DFT results

Mo((CH₃)₃CN)Cl₂(a) → MoCl₂(a) + (CH₃)₃CN(a) on molybdenum (110) was studied in harmonic transition-state theory on rev-vdW-DF2 (remark: this method missed its lab check on barriers), where its log10 of the reverse reaction rate per site in s⁻¹ at unit coverages and 300 °C equals 0.1. the dissociation of SiBrN(CH₃)₂* into SiN(CH₃)₂* and Br* on Si-terminated hexagonal MoSi₂(101̄1) was studied in harmonic transition-state theory on r2SCAN+rVV10//rev-vdW-DF2 (remark: the same calculation in rev-vdW-DF2 missed its lab check on barriers; the surface itself rearranges), where its log10 of the reverse reaction rate per site in s⁻¹ at unit coverages and 300 °C equals 2.8. Within harmonic transition-state theory on rev-vdW-DF2, *N₂H₄ + *F → *NH₂NH + *HF on Ru(0001) (remark: this method missed its lab check on barriers; a lower minimum than the products' lies just after the saddle) is found to have a log10 of the reverse reaction rate per site in s⁻¹ at unit coverages and 300 °C of 9.3. Within harmonic transition-state theory on r2SCAN+rVV10//rev-vdW-DF2, the reaction Rh(Me-amd)(CO)2* → Rh(CH3NC(CH3)NCH2)(CO)2* + H* on Rh(111) (Me-amd: N,N'-dimethylacetamidinate) (remark: the same calculation in rev-vdW-DF2 missed its lab check on barriers; a bond is so stretched that an adsorbate may be little more than its pieces; a ligand is bound by another atom than usual; the slab's lower magnetic state isn't used) is found to have a log10 of the reverse reaction rate per site in s⁻¹ at unit coverages and 300 °C of 4.4.